We ran r²SCAN on boron at the Σ3 (112)[1-10] symmetric tilt grain boundary in fcc copper (one solute atom per 0.63 nm²) (remark: this method missed its lab check) and found that its ΔE<sub>seg</sub> for the lowest-energy segregation site, bulk Cu interstitial reference (negative = attractive) is -1.09 eV.
We ran PBEsol on O at the coincidence interface of Cu(111) with β-Si3N4(0001) (one solute atom per 0.50 nm², matched at 9:1 surface cells, rotated by 0°, Si3N4 strained by -0.3% and -0.3%) (remark: not checked against measurements; an idealized interface, with no sites tried inside the Si3N4) and found that its ΔE<sub>seg</sub> for the lowest-energy segregation site, bulk Cu interstitial reference (negative = attractive) is -2.67 eV.
When O segregant at the N-terminated Cu(111)/WC-type TaN(0001) coincidence interface (one solute atom per 0.66 nm², matched at 4:3 surface cells, rotated by 30°, TaN strained by -0.6% and -0.6%) is calculated with PBEsol (remark: not checked against measurements; an idealized interface, with no sites tried inside the TaN), the ΔE<sub>seg</sub> for the lowest-energy segregation site, bulk Cu interstitial reference (negative = attractive) is -0.21 eV.